formula, case, method, remark, result
amorphous InGaZnO4 of low density (4.75 g/cm³), "O atom (neighbours Zn at 1.92 Å (which has 4 O), In at 2.04 Å (4 O), In at 2.11 Å (5 O); 3.0 Å from the defect) at an O vacancy (charge 0; the missing O was bonded to 2 In and 1 Ga; nearest metals Ga at 1.6 Å, In at 1.8 Å, In at 2.4 Å, Ga at 3.4 Å and In at 3.6 Å)", r2SCAN with a full core hole, such values missed their lab check; a learned potential made the glass, shift in the O K-edge absorption threshold with respect to the same atom without the defect -0.25 eV; O K-edge XAS spectral centroid relative to that of the same atom in the absence of the defect -0.03 eV
amorphous In-Ga-Zn oxide (In:Ga:Zn = 2:3:1), "O atom (neighbours Ga at 1.80 Å (which has 4 O), In at 2.09 Å (5 O), In at 2.15 Å (5 O); 3.24 Å from the defect) at an O vacancy (charge +2; the missing O was bonded to 2 Ga and 1 Zn; nearest metals Ga at 1.7 Å, Ga at 2.3 Å, Zn at 2.5 Å, Ga at 3.4 Å and Zn at 3.7 Å)", LAK with a full core hole on r2SCAN geometries, such values missed their lab check; a learned potential made the glass; includes a lasting rearrangement of the glass, shift in the O K-edge absorption threshold with respect to the same atom without the defect -1.09 eV; O K-edge XAS spectral centroid relative to that of the same atom in the absence of the defect -0.09 eV
amorphous In-Ga oxide (In:Ga = 2:1), "O atom (neighbours Ga at 1.85 Å (which has 4 O), In at 2.19 Å (5 O), In at 2.20 Å (6 O), In at 2.39 Å (6 O); 2.52 Å from the defect) at an O vacancy (charge +2; the missing O was bonded to 3 In; nearest metals In at 1.8 Å, In at 2.1 Å, In at 2.5 Å, In at 3.3 Å and Ga at 3.3 Å)", r2SCAN with a full core hole, such values missed their lab check; a learned potential made the glass; includes a lasting rearrangement of the glass, shift in the O K-edge absorption threshold with respect to the same atom without the defect 0.00 eV; O K-edge XAS spectral centroid relative to that of the same atom in the absence of the defect -0.08 eV
"indium gallium oxide (amorphous, 1 In per 5 Ga)", "O atom (of a hydroxyl; neighbours Ga at 1.90 Å (which has 4 O), In at 2.27 Å (6 O), In at 2.35 Å (6 O); H at 0.972 Å; 0.97 Å from the defect) at interstitial H (charge +1; as a hydroxyl; nearest metals Ga at 2.3 Å, In at 2.6 Å, Ga at 2.7 Å, In at 2.9 Å and In at 2.9 Å)", LAK with a full core hole on r2SCAN geometries, such values missed their lab check; a learned potential made the glass, shift in the O K-edge absorption threshold with respect to the same atom without the defect 2.14 eV; O K-edge XAS spectral centroid relative to that of the same atom in the absence of the defect 0.97 eV
"indium gallium oxide (amorphous, 1 In per 2 Ga)", "O atom (neighbours Ga at 1.85 Å (which has 4 O), Ga at 1.87 Å (4 O), Ga at 1.91 Å (4 O); 2.35 Å from the defect) at an O vacancy (charge +2; the missing O was bonded to 4 Ga; nearest metals Ga at 2.1 Å, Ga at 2.1 Å, Ga at 2.1 Å, Ga at 2.2 Å and Ga at 3.3 Å)", r2SCAN with half a core hole, such values missed their lab check; a learned potential made the glass, shift in the O K-edge absorption threshold with respect to the same atom without the defect -0.01 eV; O K-edge XAS spectral centroid relative to that of the same atom in the absence of the defect 0.06 eV
glassy In2O3, O atom (of those within 4 Å) whose 1s level changes most at an O vacancy (charge +2), r2SCAN with a full core hole, such values missed their lab check; a learned potential made the glass; some sites aren't minima in HSE06; some sites include a lasting rearrangement of the glass, "O K-edge XANES onset energy shift with respect to the same atom in the defect-free host, 29-site average -0.19 eV; shift of the O K-edge absorption threshold with respect to the same atom in the absence of the defect, minimum across 29 sites -0.75 eV; chemical shift of the O K absorption edge onset relative to the same atom with no defect (top of the range over 29 sites) 0.24 eV; 1σ scatter of the energy shift of the O K-edge XAS onset over 29 sites 0.27 eV; averaged shift in the absorption threshold energy of the O K edge relative to the same atom without the defect, 17 sites bonded to 3 In -0.18 eV; averaged shift in the absorption threshold energy of the O K edge relative to the same atom without the defect, 11 sites bonded to 4 In -0.22 eV"
amorphous In-Ga-Zn oxide (In:Ga:Zn = 1:3:6), "O atom (of a hydroxyl; neighbours Zn at 1.97 Å (which has 4 O), Zn at 2.07 Å (4 O), In at 2.34 Å (6 O); H at 0.993 Å; 0.99 Å from the defect) at interstitial H (charge +1; as a hydroxyl; nearest metals Zn at 2.3 Å, Zn at 2.4 Å, Zn at 2.5 Å, Zn at 2.6 Å and In at 2.8 Å)", r2SCAN with a full core hole, such values missed their lab check; a learned potential made the glass; includes a lasting rearrangement of the glass, shift in the O K-edge absorption threshold with respect to the same atom without the defect 1.66 eV; O K-edge XAS spectral centroid relative to that of the same atom in the absence of the defect 1.38 eV
"indium zinc oxide (amorphous, 2 In per 1 Zn)", "O atom (neighbours In at 2.12 Å (which has 5 O), In at 2.13 Å (5 O), In at 2.42 Å (5 O), In at 2.49 Å (6 O); 2.44 Å from the defect) at an O vacancy (charge +2; the missing O was bonded to 4 In; nearest metals In at 2.4 Å, In at 2.4 Å, In at 2.7 Å, In at 2.9 Å and Zn at 3.6 Å)", r2SCAN with half a core hole, such values missed their lab check; a learned potential made the glass, shift in the O K-edge absorption threshold with respect to the same atom without the defect -0.17 eV; O K-edge XAS spectral centroid relative to that of the same atom in the absence of the defect -0.37 eV
"gallium zinc oxide (amorphous, 5 Ga per 1 Zn)", "O atom (neighbours Ga at 1.78 Å (which has 4 O), Ga at 1.79 Å (5 O); 2.93 Å from the defect) at an O vacancy (charge 0; the missing O was bonded to 3 Ga; nearest metals Ga at 1.4 Å, Ga at 1.5 Å, Ga at 2.1 Å, Ga at 3.2 Å and Ga at 3.3 Å)", r2SCAN with half a core hole, such values missed their lab check; a learned potential made the glass, shift in the O K-edge absorption threshold with respect to the same atom without the defect -1.32 eV; O K-edge XAS spectral centroid relative to that of the same atom in the absence of the defect -0.35 eV
"amorphous multicomponent oxide with In, Ga and Zn cations in a mole ratio of 2:2:1", "O atom (of a hydroxyl; neighbours Zn at 2.09 Å (which has 4 O), In at 2.16 Å (6 O), Zn at 2.18 Å (6 O); H at 0.977 Å; 0.98 Å from the defect) at interstitial H (charge +1; as a hydroxyl; nearest metals Zn at 2.4 Å, Zn at 2.6 Å, In at 2.7 Å, In at 2.7 Å and In at 2.8 Å)", r2SCAN with half a core hole, such values missed their lab check; a learned potential made the glass, shift in the O K-edge absorption threshold with respect to the same atom without the defect 2.33 eV; O K-edge XAS spectral centroid relative to that of the same atom in the absence of the defect 1.20 eV
"amorphous multicomponent oxide with In, Ga and Zn cations in a mole ratio of 5:1:6", "O atom (neighbours Zn at 1.95 Å (which has 4 O), Zn at 1.98 Å (4 O), In at 2.13 Å (5 O), Zn at 2.21 Å (4 O); 2.35 Å from the defect) at an O vacancy (charge +2; the missing O was bonded to 2 In and 2 Zn; nearest metals In at 2.2 Å, Zn at 2.5 Å, Zn at 2.5 Å, Zn at 2.9 Å and Zn at 3.2 Å)", LAK with a full core hole on r2SCAN geometries, such values missed their lab check; a learned potential made the glass; includes a lasting rearrangement of the glass, shift in the O K-edge absorption threshold with respect to the same atom without the defect -0.38 eV; O K-edge XAS spectral centroid relative to that of the same atom in the absence of the defect -0.59 eV
"amorphous multicomponent oxide with In, Ga and Zn cations in a mole ratio of 3:1:1", "O atom (neighbours Zn at 1.84 Å (which has 4 O), Ga at 1.87 Å (4 O), In at 2.16 Å (6 O); 2.16 Å from the defect) at an O vacancy (charge +2; the missing O was bonded to 1 In, 1 Ga and 1 Zn; nearest metals In at 2.1 Å, Ga at 2.1 Å, Zn at 2.4 Å, In at 3.2 Å and Ga at 3.3 Å)", r2SCAN with a full core hole, such values missed their lab check; a learned potential made the glass, shift in the O K-edge absorption threshold with respect to the same atom without the defect -0.12 eV; O K-edge XAS spectral centroid relative to that of the same atom in the absence of the defect 0.15 eV
"amorphous multicomponent oxide with In, Ga and Zn cations in a mole ratio of 3:1:2", "O atom (neighbours Ga at 1.87 Å (which has 4 O), Zn at 2.19 Å (4 O), In at 2.31 Å (5 O), In at 2.35 Å (5 O); 2.79 Å from the defect) at an O vacancy (charge +2; the missing O was bonded to 3 In and 1 Zn; nearest metals In at 2.4 Å, In at 2.4 Å, In at 2.4 Å, Zn at 2.9 Å and In at 3.2 Å)", r2SCAN with a full core hole, such values missed their lab check; a learned potential made the glass, shift in the O K-edge absorption threshold with respect to the same atom without the defect -0.27 eV; O K-edge XAS spectral centroid relative to that of the same atom in the absence of the defect -0.28 eV
"indium zinc oxide (amorphous, 1 In per 1 Zn)", "O atom (neighbours Zn at 1.94 Å (which has 4 O), Zn at 2.04 Å (4 O), In at 2.17 Å (6 O), In at 2.45 Å (4 O); 3.85 Å from the defect) at an O vacancy (charge 0; the missing O was bonded to 1 In and 2 Zn; nearest metals Zn at 1.7 Å, In at 1.8 Å, Zn at 2.3 Å, Zn at 3.4 Å and Zn at 3.5 Å)", r2SCAN with half a core hole, such values missed their lab check; a learned potential made the glass; the structure isn't a minimum in HSE06, shift in the O K-edge absorption threshold with respect to the same atom without the defect -0.13 eV; O K-edge XAS spectral centroid relative to that of the same atom in the absence of the defect 0.05 eV
"gallium zinc oxide (amorphous, 1 Ga per 2 Zn)", "O atom (neighbours Ga at 1.86 Å (which has 4 O), Ga at 1.91 Å (4 O), Zn at 2.05 Å (4 O), Zn at 2.05 Å (4 O); 3.43 Å from the defect) at an O vacancy (charge +2; the missing O was bonded to 1 Ga and 2 Zn; nearest metals Zn at 2.5 Å, Zn at 2.5 Å, Ga at 2.9 Å, Ga at 3.1 Å and Ga at 3.4 Å)", LAK with a full core hole on r2SCAN geometries, such values missed their lab check; a learned potential made the glass; includes a lasting rearrangement of the glass, shift in the O K-edge absorption threshold with respect to the same atom without the defect 0.14 eV; O K-edge XAS spectral centroid relative to that of the same atom in the absence of the defect 0.11 eV
"amorphous multicomponent oxide with In, Ga and Zn cations in a mole ratio of 1:4:1", "O atom (neighbours Ga at 1.79 Å (which has 4 O), Ga at 1.84 Å (4 O), Ga at 1.93 Å (5 O); 2.23 Å from the defect) at an O vacancy (charge +2; the missing O was bonded to 3 Ga; nearest metals Ga at 2.4 Å, Ga at 2.7 Å, Ga at 2.9 Å, Ga at 3.3 Å and Ga at 3.5 Å)", r2SCAN with half a core hole, such values missed their lab check; a learned potential made the glass, shift in the O K-edge absorption threshold with respect to the same atom without the defect 0.40 eV; O K-edge XAS spectral centroid relative to that of the same atom in the absence of the defect 0.14 eV
amorphous In-Ga-Zn oxide (In:Ga:Zn = 1:1:4), "O atom (neighbours Ga at 1.96 Å (which has 4 O), Zn at 1.97 Å (4 O), Zn at 2.14 Å (4 O), Zn at 2.14 Å (4 O); 1.78 Å from the defect) at an O vacancy (charge +2; the missing O was bonded to 1 Ga and 3 Zn; nearest metals Ga at 1.8 Å, Zn at 2.0 Å, Zn at 2.3 Å, Zn at 2.5 Å and Ga at 2.9 Å)", r2SCAN with half a core hole, such values missed their lab check; a learned potential made the glass, shift in the O K-edge absorption threshold with respect to the same atom without the defect 0.18 eV; O K-edge XAS spectral centroid relative to that of the same atom in the absence of the defect -0.29 eV
"amorphous multicomponent oxide with In, Ga and Zn cations in a mole ratio of 1:3:2", "O atom (of a hydroxyl; neighbours Ga at 1.95 Å (which has 4 O), Zn at 2.00 Å (5 O), Zn at 2.22 Å (4 O); H at 1.003 Å; 1.0 Å from the defect) at interstitial H (charge +1; as a hydroxyl; nearest metals Ga at 2.3 Å, Zn at 2.4 Å, Zn at 2.5 Å, Zn at 2.7 Å and Ga at 2.9 Å)", LAK with a full core hole on r2SCAN geometries, such values missed their lab check; a learned potential made the glass; includes a lasting rearrangement of the glass, shift in the O K-edge absorption threshold with respect to the same atom without the defect 1.67 eV; O K-edge XAS spectral centroid relative to that of the same atom in the absence of the defect 1.37 eV
amorphous Ga-Zn oxide (Ga:Zn = 2:1), "O atom (neighbours Ga at 1.82 Å (which has 4 O), Ga at 1.94 Å (4 O), Ga at 1.95 Å (4 O); 1.69 Å from the defect) at an O vacancy (charge +2; the missing O was bonded to 2 Ga and 1 Zn; nearest metals Ga at 1.9 Å, Ga at 2.1 Å, Zn at 2.5 Å, Ga at 3.4 Å and Ga at 3.5 Å)", r2SCAN with a full core hole, such values missed their lab check; a learned potential made the glass, shift in the O K-edge absorption threshold with respect to the same atom without the defect 0.66 eV; O K-edge XAS spectral centroid relative to that of the same atom in the absence of the defect -0.68 eV
"indium zinc oxide (amorphous, 5 In per 1 Zn)", "O atom (neighbours In at 2.09 Å (which has 4 O), In at 2.13 Å (4 O), In at 2.26 Å (6 O), In at 2.34 Å (6 O); 2.61 Å from the defect) at an O vacancy (charge +2; the missing O was bonded to 3 In and 1 Zn; nearest metals Zn at 2.5 Å, In at 2.6 Å, In at 2.7 Å, In at 2.7 Å and In at 3.0 Å)", LAK with a full core hole on r2SCAN geometries, such values missed their lab check; a learned potential made the glass, shift in the O K-edge absorption threshold with respect to the same atom without the defect -0.47 eV; O K-edge XAS spectral centroid relative to that of the same atom in the absence of the defect -0.22 eV
"indium zinc oxide (amorphous, 1 In per 2 Zn)", "O atom (of a hydroxyl; neighbours Zn at 2.07 Å (which has 4 O), In at 2.16 Å (5 O), In at 2.20 Å (6 O); H at 0.966 Å; 0.97 Å from the defect) at interstitial H (charge +1; as a hydroxyl; nearest metals Zn at 2.5 Å, Zn at 2.6 Å, In at 2.6 Å, In at 2.6 Å and Zn at 2.8 Å)", LAK with a full core hole on r2SCAN geometries, such values missed their lab check; a learned potential made the glass, shift in the O K-edge absorption threshold with respect to the same atom without the defect 0.97 eV; O K-edge XAS spectral centroid relative to that of the same atom in the absence of the defect 0.90 eV
"indium gallium oxide (amorphous, 3 In per 1 Ga)", "O atom (neighbours Ga at 1.87 Å (which has 5 O), Ga at 1.92 Å (4 O), In at 2.33 Å (6 O), In at 2.45 Å (6 O); 1.84 Å from the defect) at an O vacancy (charge +2; the missing O was bonded to 3 In and 1 Ga; nearest metals In at 2.1 Å, Ga at 2.4 Å, In at 2.5 Å, In at 2.7 Å and Ga at 3.3 Å)", LAK with a full core hole on r2SCAN geometries, such values missed their lab check; a learned potential made the glass, shift in the O K-edge absorption threshold with respect to the same atom without the defect -0.15 eV; O K-edge XAS spectral centroid relative to that of the same atom in the absence of the defect -0.19 eV
"indium zinc oxide (amorphous, 1 In per 5 Zn)", "O atom (neighbours Zn at 1.95 Å (which has 4 O), Zn at 2.04 Å (5 O), Zn at 2.05 Å (4 O), Zn at 2.11 Å (4 O); 1.92 Å from the defect) at an O vacancy (charge +2; the missing O was bonded to 4 Zn; nearest metals Zn at 1.9 Å, Zn at 2.0 Å, Zn at 2.1 Å, Zn at 2.5 Å and Zn at 2.9 Å)", r2SCAN with a full core hole, such values missed their lab check; a learned potential made the glass, shift in the O K-edge absorption threshold with respect to the same atom without the defect 0.20 eV; O K-edge XAS spectral centroid relative to that of the same atom in the absence of the defect -0.22 eV
"gallium zinc oxide (amorphous, 1 Ga per 1 Zn)", "O atom (neighbours Ga at 1.87 Å (which has 4 O), Zn at 1.90 Å (3 O), Zn at 1.97 Å (4 O), Zn at 2.15 Å (4 O); 2.75 Å from the defect) at an O vacancy (charge +2; the missing O was bonded to 4 Zn; nearest metals Zn at 2.3 Å, Zn at 2.5 Å, Zn at 2.7 Å, Zn at 2.7 Å and Ga at 3.3 Å)", r2SCAN with half a core hole, such values missed their lab check; a learned potential made the glass, shift in the O K-edge absorption threshold with respect to the same atom without the defect -0.11 eV; O K-edge XAS spectral centroid relative to that of the same atom in the absence of the defect 0.05 eV